Computed values

HSE06 predicts that Cu_Si in alpha-quartz silica (P3_221) (charge 0, spin 3/2, about C2 symmetry, nucleus: Si with 4 O at 1.61 to 1.63 Å, 3.11 Å from the atom with the most spin, mean of 2 alike, the higher in isotropic coupling's size of 2 such) (remark: the isotropic part lacks core polarization) has a ²⁹Si A-tensor principal component of least magnitude of 1.46 MHz, a median-magnitude eigenvalue of A(²⁹Si) of 4.10 MHz and a largest-magnitude principal component of A(²⁹Si) of 4.40 MHz. ωB97M-V/SMD//B3LYP-D4 predicts that aqueous-phase Si–N bond breaking by H2SO4 in silicon nitride modeled by the Si(NH2)3-NH2 cluster (3 additional explicit water molecules, 1 M preassociated etchant, associative pathway) (remark: this method missed its lab check; ωB97M-V's Si-N barriers are far below those from measured etch rates) has a gas-phase electronic contribution to the activation free energy at 25 °C of 42.3 kJ/mol, a continuum solvation contribution to the Gibbs energy of activation at 25 °C of 22.0 kJ/mol, a vibrational zero-point term in the activation Gibbs energy at T = 25 °C of -14.9 kJ/mol, a thermal enthalpy contribution to ΔG‡ at 25 °C of 3.4 kJ/mol and an entropy correction (-TΔS) to the Gibbs activation energy at 25 °C of -9.3 kJ/mol. one-shot HSE06 on r2SCAN+rVV10 orbitals and geometries gives an isolated slab with 6 metal-atom layers built from bulk antipolar Pbca HfO2 in the (100) orientation (Miller indices referred to a 10.0 × 5.2 × 5.0 Å cell, 1 NH3 adsorbed per 26 Å² surface cell on each side) (remark: not checked against measurements; sensitive to the arrangement of H) an ionisation energy minus that of the adsorbate-free film (taken from the bulk valence band edge, mean of both sides) of -2.15 eV. r2SCAN+rVV10//rev-vdW-DF2 gives atomic O adsorbed on Cu(111) (remark: the same calculation in rev-vdW-DF2 missed its lab check) a formation energy with H2O(g) and H2(g) as reference states of 0.50 eV.